## the aqueous cleavage of the Si-O bond of Si(OSiH3)2(CH3)-OSiH3 (a cluster model of a low-k organosilicate) by HF with H3PO4, 3 further explicit waters, etchant at 1 mol/L, its parts already together, associative path
LC-ωPBE-D3(BJ)/SMD//B3LYP-D4 results
remark: this method missed its lab check
Gibbs energy barrier at 25 °C (largest rise from the reactants or any minimum reached first): 75.8 kJ/mol
log10 of the Eyring rate per bond in s⁻¹ (25 °C, 1 mol/L of preassociated etchant): -0.5

## breaking of the In-P bond in a cluster model of InP, InCl2(H2O)-PH2, on reaction with HF in the aqueous phase, 3 further explicit waters, etchant at 1 mol/L, a path on which the metal first binds the new group
ωB97M-V/C-PCM//B3LYP-D4 results
remark: this method missed its lab check; the metal has fewer neighbors than in many solids, so may react far more easily than its film; the metal may hold too few waters; ωB97M-V's barriers on metals are below measured ones
Gibbs energy barrier at 25 °C (largest rise from the reactants or any minimum reached first): 65.5 kJ/mol
log10 of the Eyring rate per bond in s⁻¹ (25 °C, 1 mol/L of etchant): 1.3

## the aqueous cleavage of the Si-O bond of SiF3-OSi(OH)3 (a cluster model of SiO2) by water, 3 further explicit waters, in pure water, associative path
r2SCAN-D4/SMD//B3LYP-D4 results
remark: this method missed its lab check
Gibbs energy barrier at 25 °C (largest rise from the reactants or any minimum reached first): 22.9 kJ/mol
log10 of the Eyring rate per bond in s⁻¹ (25 °C, in pure water): 8.8

## the aqueous cleavage of the Si-O bond of SiH2(OSiH3)-OSiH3 (a cluster model of hydrogen silsesquioxane) by F⁻, 3 further explicit waters, etchant at 1 mol/L, associative path
ωB97M-V/SMD//B3LYP-D4 results
remark: this method missed its lab check; rough, as its top isn't a saddle
Gibbs energy barrier at 25 °C (largest rise from the reactants or any minimum reached first): 117.9 kJ/mol
log10 of the Eyring rate per bond in s⁻¹ (25 °C, 1 mol/L of etchant): -7.9
log10 of the second-order Eyring rate constant per bond in L mol⁻¹ s⁻¹ (25 °C, dilute limit): -7.9